Computed values

crystal	symmetry	case	theory	remark	result	experiment
Al3In2NP4	Cm	biaxially strained by +2% in the (010) plane	PBEsol	doubtful: the gap is so narrow that the bands may be inverted	conduction-band effective mass 0.12 mₑ	-
Sn3Th	Pm-3m	fixed ThRh3 cell	r2SCAN	doubtful	density of states N(E) averaged over approximately EF ± 0.2 eV 0.580 states/eV per atom; average electron speed at the Fermi level 6.526 10⁵ m/s	-
Pb2ZrSnO6	P4/mmm	on the lattice of Pb2TiSnO6	PBEsol	-	calculated lowest direct band-gap energy E_dir 2.441 eV	-
Ge2SeSn2Te3	Cm	+1.5% uniaxial deformation along [001], cell otherwise fixed	GLLB-SC	-	conduction-band effective mass 0.19 mₑ	-
FeNb2Pt3	R-3m	-	PBEsol	not the ground state	magnetization M 0.43 μB per atom	-
AuInSb2	R3m	-	RPBE	doubtful: it includes the strain energy of another functional's geometry	formation energy 0.06 eV per atom	-
zinc-blende GaN	F-43m	-	PBE+D3(BJ)	-	calculated lowest direct band-gap energy E_dir 1.676 eV	band gap = 3.23 eV (β, 300 K, direct)
Mo3N6TaW2	P3m1	-	PBEsol	-	cell volume per atom 11.8 Å^3/atom	-
As2ClP	P3m1	-	r2SCAN+rVV10	doubtful: it includes the strain energy of another functional's geometry	formation energy -0.04 eV per atom	-
CdTe4Y2	Fd-3m	1.5 GPa	LDA	-	cell volume per atom 32.1 Å^3/atom	-
GaLuO3	R3c	-	HSEsol	-	calculated energy gap 5.17 eV	-
InGaNAs	R3m	-1.2% biaxial strain in the (0001) plane	r2SCAN	-	density of states N(E) averaged over approximately EF ± 0.2 eV 0.242 states/eV per atom; energy difference ΔE with respect to the unstrained lattice 2.365 meV per atom; average of the two in-plane principal stresses (tension taken as positive) -1.532 GPa	-
In2SeTe	R3m	-	MACE-MPA-0+D3(BJ) (machine-learned potential)	-	bulk modulus B0 25 GPa	-
Ag4ClI3	Pm-3m	-	LDA	doubtful	Voigt–Reuss–Hill shear modulus 14.59 GPa; E_VRH 40.41 GPa; elastic stiffness constant C11 88.75 GPa; elastic stiffness constant C12 43.41 GPa; elastic stiffness constant C44 10.78 GPa; VRH Poisson's ratio 0.385	-
CdMgO4Zn2	P3m1	-	WC	-	calculated lowest direct band-gap energy E_dir 0.490 eV	-
GePbSi10	Cm	-	PET-OMat-S (machine-learned potential)	-	wavenumber of the lowest-lying optical phonon at the Brillouin zone centre (negative if imaginary) 51.23 cm^-1	-